First-principles data

Calculations on orthorhombic SnGeSi₂O₈ [Cmm2] with GGA-PBE yield an electron effective mass of 0.31 mₑ.